When the reaction NbBr5(g) + 9/2 SiH3CH3(g) → NbSi2(s) + 5/2 SiBr2(g) + 27/4 H2(g) + 9/2 CH3(g) is calculated with optB88-vdW//rev-vdW-DF2 (remark: this method missed its lab check, putting depositions too far uphill), the reaction energy (electronic) is 11.48 eV, the thermodynamic driving force as ΔG of reaction at 200 °C, each gas at 1 bar is 5.50 eV, the thermodynamic driving force as ΔG of reaction at 300 °C, each gas at 1 bar is 4.43 eV and the thermodynamic driving force as ΔG of reaction at 400 °C, each gas at 1 bar is 3.35 eV. We ran detailed balance with unit sticking on RPBE//rev-vdW-DF2 on MoOBr adsorbed on Mo(321) (remark: the same calculation in rev-vdW-DF2 missed its lab check on binding energies; some starts fell apart, so it may be short-lived) and found that its log10 of the thermal desorption rate constant k_des in s⁻¹ at 200 °C is -39.6, its log10 of the thermal desorption rate constant k_des in s⁻¹ at 300 °C is -29.5 and its log10 of the thermal desorption rate constant k_des in s⁻¹ at 400 °C is -22.4. When an intermediate in the gas-phase formation of WHCl4 and AlH2Cl from WCl5 and AlH3 via ligand exchange (doublet, with both the old and the new bonds, off the path) is calculated with PW6B95-D3(BJ)//ωB97X-D3(BJ) (ωB97X-V for some structures) (remark: not checked against measurements; strong spin-orbit coupling is left out), the H − H(separated reactants) at 298 K is -149.5 kJ/mol. We ran RPBE ΔSCF on r2SCAN+rVV10 geometries on an O atom (in Cl3OW; bonded to W) of reacted WOCl4 (split into Cl3OW (on O and Ru) and Cl (on Ru)) on Ru(0001), with a quarter layer of O in hcp hollows (2×2) (coverage 0.99 per nm²) (remark: its lab check passed, but had no case like this; other products may be lower) and found that its O 1s core-electron binding energy (CEBE) from EF on a scale anchored to one measured line is 530.11 eV. When the gas-phase dissociative electron attachment e⁻ + RuF2(NH2) → RuF2 + NH2⁻ is calculated with CCSD(T)//ωB97X-D3(BJ) (remark: not checked against measurements; a ground state's spin is unsure), the thermochemical threshold at 0 K is 1.34 eV. When a two-atom system of uncharged Cl and Re in free space (lowest-energy state found, μ > 0 for Re(δ+) polarity) is calculated with scalar-relativistic r2SCAN, the electric dipole moment μ(r = 0.7 Å) is -0.97 D, the electric dipole moment μ(r = 0.8 Å) is 0.82 D, the electric dipole moment μ(r = 0.9 Å) is 1.94 D, the electric dipole moment μ(r = 1 Å) is -1.26 D, the electric dipole moment μ(r = 1.1 Å) is -1.31 D and the electric dipole moment μ(r = 1.2 Å) is -0.51 D. We ran RPBE on diffusion of the Al self-interstitial along the Σ5 (210)[001] symmetric tilt grain boundary in CsCl-type RuAl (remark: not checked against measurements; the defect's lowest form includes an antisite, and might come apart; a path might leave an antisite behind) and found that its lowest-direction migration energy relative to bulk is 0.83 eV and its migration barrier in the easiest direction minus the bulk's, plus the segregation energy is -2.60 eV. We ran r²SCAN on an O atom (bonded to 3 Ga; 2.51 Å from the defect) at an O vacancy holding one H (charge +1; as H on metal; the missing O was bonded to 3 Ga; nearest metals Ga at 1.7 Å, Ga at 2.0 Å, Ga at 2.0 Å, Ga at 2.9 Å and Ga at 3.1 Å) in amorphous Ga2O3 (remark: not checked against measurements; a learned potential made the glass; without the cell's charged background, about 0.2 eV higher per unit of positive charge; with the core hole its sign may differ) and found that its O 1s binding energy shift in the initial-state approximation, relative to the O mean in the pristine film is 0.50 eV and its initial-state O 1s core-level shift (CLS) from the same atom's binding energy in the pristine structure is 0.41 eV.